ordered LaP0.2Sb0.8 (I4/mmm) by r2SCAN -> electronic density of states near the Fermi level (within about 0.2 eV) 0.071 states/eV per atom
Hf2ZrSe4Te2 (Cm), on the lattice of Hf2TiSe4Te2 by LDA -> electronic density of states near the Fermi level (within about 0.2 eV) 0.197 states/eV per atom
Nb1 S3 Te3 Zr2 (P3m1) by r2SCAN+D3(BJ) -> electronic density of states near the Fermi level (within about 0.2 eV) 0.526 states/eV per atom
barium mercury copper phosphide (BaHgCu2P2) (P-3m1) by r2SCAN -> electronic density of states near the Fermi level (within about 0.2 eV) 0.228 states/eV per atom